When Gd on In's site in InAlP2 [P-4m2] is calculated with DD-RSH-CAM, the nearest-neighbor Gd-P distance (charge state 0) is 2.67 Å and the off-center displacement of Gd (charge state 0) is 0.02 Å.